Ba2Hg(BO3)2 (Pnnm, No. 58) | r²SCAN0 | optical permittivity ε_opt 2.62 | lowest optical phonon frequency at Γ 4 1/cm | highest Γ-point phonon frequency including LO–TO splitting 1483 1/cm
niobium tungsten silicide (Nb4WSi3) (I4/mcm, No. 140) | r2SCAN | formation energy per atom -0.6 eV per atom